DFT results

compound	space group	theory	remark	density of states N(E) averaged over approximately E_F ± 0.2 eV [states/eV per atom]
NbS₃SeSn₂Te₂	Cm, no. 8	r2SCAN+rVV10	doubtful	0.345